Simulation summary

1L-HfS₂ supported on NiSi₂ (111) by r2SCAN+rVV10 => unrelaxed work of separation W_sep 0.375 J/m^2, interfacial separation d_int 2.862 Å, work function Φ of the contact 4.641 eV, vacuum-level shift ΔE_vac upon sheet adsorption 0.548 eV
monolayer GaSe on VS2 by r2SCAN+rVV10 => unrelaxed work of separation W_sep 0.261 J/m^2, interfacial separation d_int 3.381 Å, work function Φ of the contact 5.684 eV, vacuum-level shift ΔE_vac upon sheet adsorption -0.335 eV
1L-TiS₃ supported on Ta₂Se by r2SCAN+rVV10 => unrelaxed work of separation W_sep 0.460 J/m^2, interfacial separation d_int 3.052 Å, work function Φ of the contact 3.739 eV, vacuum-level shift ΔE_vac upon sheet adsorption 1.241 eV
monolayer MoSi2N4 on Pd(110) by r2SCAN+rVV10 => unrelaxed work of separation W_sep 0.748 J/m^2, interfacial separation d_int 2.352 Å, work function Φ of the contact 4.912 eV, vacuum-level shift ΔE_vac upon sheet adsorption -0.971 eV